DFT results

| Formula | Case | Theory | Remark | Result |
|---|---|---|---|---|
| Si(001) with an overlayer of SiO2 (model 3) | Si atom (bonded to 1 N at 1.71 Å and 3 Si at 2.30 to 2.39 Å; bonded to the added N; 0.8 Å into the Si from the interface) at a Si dangling bond (backed by three Si, a centre of the Pb family) with added NH2 (charge 0; 0.1 Å into the amorphous SiO2 from the interface) in a stack | PBEsol ΔSCF on HSE06 geometries | atoms' shifts narrowly missed their lab check; one small model of the interface; the frozen core made Si's shifts 12% too large in test molecules | BE(Si 2p) − mean BE(Si 2p inside defect-free Si) 0.21 eV; initial-state part of ΔE_B(Si 2p) w.r.t. the mean E_B of interior sites in the Si with the defect absent -0.18 eV; Si 2p final-state shift, referenced to the mean peak position in the interior of the pristine Si 0.39 eV |
| Si3N4 capped with SiO2 | Si atom (bonded to 2 O at 1.65 to 1.66 Å and 2 N at 1.70 to 1.71 Å; 1.6 Å from the defect's centre; 1.3 Å into the amorphous Si3N4 from the interface) at an O vacancy (charge +2; 0.2 Å into the amorphous SiO2 from the interface) in a stack | PBEsol ΔSCF on HSE06 geometries | atoms' shifts narrowly missed their lab check; one small model of the interface; the defect has rebonded away from its first site; the frozen core made Si's shifts 12% too large in test molecules; not converged with the cell's size | Si 2p binding energy shift relative to the average inside the defect-free amorphous Si3N4 2.02 eV; Si 2p initial-state shift with respect to the average binding energy in the interior of the amorphous Si3N4 without the defect 1.71 eV |
| SiO2 layer on the 4H-SiC(11-20) surface | Si atom (bonded to 2 O at 1.64 Å, 1 C at 2.01 Å and 1 Si at 2.48 Å; 1.6 Å from the defect's centre; 1.3 Å into the amorphous SiO2 from the interface) at an O vacancy (charge 0; 1.7 Å into the amorphous SiO2 from the interface) in a stack | r2SCAN ΔSCF on HSE06 geometries | atoms' shifts narrowly missed their lab check; one small model of the interface; the frozen core made Si's shifts 12% too large in test molecules | Si 2p core-level shift relative to the same atom in the defect-free structure -0.83 eV |
| film of SiO2 on (110) Si0.75Ge0.25 fully strained to Si | Si atom (bonded to 1 B at 2.07 Å, 2 Si at 2.35 to 2.36 Å and 1 Ge at 2.45 Å; bonded to the added B; 0.8 Å into the Si0.75Ge0.25 from the interface) at a Si dangling bond (backed by two O and one Si) with B in place of the Si (charge 0; 1.1 Å into the amorphous SiO2 from the interface) in a stack | PBEsol ΔSCF on HSE06 geometries | atoms' shifts narrowly missed their lab check; one small model of the interface; the frozen core made Si's shifts 12% too large in test molecules | Si 2p core-level shift relative to the same atom in the defect-free structure 0.06 eV; initial-state component of the Si 2p CLS vs. the same atom in the defect-free cell 0.02 eV; final-state contribution to the Si 2p core-level shift relative to the same atom without the defect 0.04 eV |
| m-HfO2(001) on a-SiO2 | Si atom (bonded to 3 O at 1.60 to 1.64 Å and 1 N at 1.85 Å; bonded to the added N; 1.3 Å into the amorphous SiO2 from the interface) at an O vacancy with added N (charge +3; 0.6 Å into the amorphous SiO2 from the interface) in a stack | r2SCAN ΔSCF on HSE06 geometries | atoms' shifts narrowly missed their lab check; one small model of the interface; includes a wider rearrangement of the stack; atoms move off their sites; the atoms were relaxed in a higher electronic state; a final state kept from drawing electrons into an empty level; the frozen core made Si's shifts 12% too large in test molecules | Si 2p binding energy shift relative to the average inside the defect-free amorphous SiO2 0.63 eV |